CoPd4Zn (P4/mmm) | rVV10 | VRH Poisson's ratio 0.348 | longitudinal acoustic velocity (polycrystalline average) 4.689 km/s | speed of sound (shear waves, polycrystal) 2.265 km/s | θ_D from the mean sound velocity 309.6 K